Calculated properties

the gas-phase reaction TaF4(NiPr2) → TaF4 + NiPr2 was studied in a collision-limit estimate on ωB97M-V//PBE0-D3(BJ) (remark: not checked against measurements), where its log10 of an upper bound on the high-pressure rate constant in s⁻¹ (200 °C) equals -19.1, its log10 of an upper bound on the high-pressure rate constant in s⁻¹ (300 °C) equals -12.3 and its log10 of an upper bound on the high-pressure rate constant in s⁻¹ (400 °C) equals -7.5.